We ran r2SCAN on the LiCoC4O4(100) surface [P-43m, #215] (nonmagnetic calculation) and found that its IP is 6.02 eV. When the SnGeO4(011) surface [P21/c, #14] is calculated with r2SCAN, the IP is 7.93 eV. We ran r2SCAN on the (111) surface of InPaO4 [P2/c] and found that its IP is 6.75 eV. When the ThTaN3(100) surface [Pnma, #62] is calculated with PBEsol, the IP is 5.20 eV. We ran r²SCAN+D4 on the AlMo3Si2ON8H3(010) surface [Cm, #8] and found that its IP is 4.78 eV. We ran r²SCAN+rVV10 on the CaSnTe2(100) surface [Fd-3m, #227] and found that its IP is 4.55 eV. We ran r2SCAN on the Sr2Sc3Ge4(010) surface [Pnma, #62] and found that its IP is 4.03 eV. When the AgCu4I5(120) surface [I-4, #82] is calculated with r2SCAN, the IP is 5.04 eV. When the copper nitrate(001) surface [I41/a, #88] is calculated with r²SCAN+U+rVV10, the IP is 7.69 eV. When the triclinic nickel metavanadate(010) surface is calculated with r²SCAN+U, the IP is 7.80 eV. When the Zn5In4Ga4S17(100) surface [I-4, #82] is calculated with r²SCAN+rVV10, the IP is 6.57 eV. When the (010) surface of Cs3RbPtTe [Pmc21] is calculated with r²SCAN+rVV10, the IP is 2.49 eV.